rhombohedral TbCo12B6 (space group #166) by r2SCAN meta-GGA (remark: 4f moments left out) -> net magnetic moment μ 0.50 μB/atom [experiment: saturation moment per atom 0.168 μB (4 K, at 2 T)]
Li2SrEuF6 (space group R32) by r2SCAN meta-GGA -> ρ 5.35 g/cm³, signed distance to the hull of all other phases (positive above) 32 meV/atom, E_coh 4.98 eV per atom